HSE06 with spin–orbit coupling predicts that electrons in diamond-cubic Ge (Fd-3m) has a thermoelectric power at 600 K and a carrier density of 1e+18 cm⁻³ of -513 μV K⁻¹, a thermoelectric power at 600 K and a carrier density of 1e+19 cm⁻³ of -318 μV K⁻¹, a thermoelectric power at 600 K and a carrier density of 1e+20 cm⁻³ of -143 μV K⁻¹ and a thermoelectric power at 600 K and a carrier density of 1e+21 cm⁻³ of -64 μV K⁻¹. r²SCAN+rVV10 gives orthorhombic ordered Cd₀.₅Zn₀.₅Te₀.₅Se₀.₅ (I2₁2₁2₁) an rms displacement u_rms of Te along [100] at T = 298 K of 0.116 Å, a √⟨u_b²⟩ of Te at 298 K of 0.116 Å, a u_rms of Te along c at 298 K of 0.114 Å, an rms displacement u_rms of Se along [100] at T = 298 K of 0.113 Å, a √⟨u_b²⟩ of Se at 298 K of 0.113 Å and a u_rms of Se along c at 298 K of 0.118 Å. r²SCAN+rVV10 gives tetragonal Sr₄SnTe₅ (I4) a u_rms of Sr along c at 298 K of 0.113 Å, a root-mean-square displacement of strontium perpendicular to the c axis at 298 K of 0.114 Å, a u_rms of Sn along c at 298 K of 0.133 Å, a root-mean-square displacement of tin perpendicular to the c axis at 298 K of 0.139 Å, a u_rms of Te along c at 298 K of 0.114 Å and a root-mean-square displacement of tellurium perpendicular to the c axis at 298 K of 0.111 Å. r²SCAN predicts that ErCuS2 (Pnma) has a square root of the per-axis mean-square displacement (MSD) of Er at 298 K of 0.088 Å, a square root of the per-axis mean-square displacement (MSD) of Cu at 298 K of 0.129 Å and a square root of the per-axis mean-square displacement (MSD) of S at 298 K of 0.091 Å.